Calculated properties

r2SCAN, under hydrostatic pressure run on Co₈V₅Ti₃Li₃Si₈ [No. 25] finished: bulk modulus under hydrostatic pressure = 187 GPa
r2SCAN, under hydrostatic pressure run on stannite ZnCu₂SiTe₄ finished: bulk modulus under hydrostatic pressure = 57 GPa
r2SCAN+U, under hydrostatic pressure run on Mo2O3 [R-3c] finished: bulk modulus under hydrostatic pressure = 195 GPa
r2SCAN, under hydrostatic pressure run on Ac2TiO5 [Pna21] finished: bulk modulus under hydrostatic pressure = 99 GPa
r2SCAN, under hydrostatic pressure run on ordered Mg₀.₇₅Zn₀.₂₅O [No. 221] finished: bulk modulus under hydrostatic pressure = 173 GPa
r2SCAN, under hydrostatic pressure run on orthorhombic strontium metaplumbate [No. 62] finished: bulk modulus under hydrostatic pressure = 124 GPa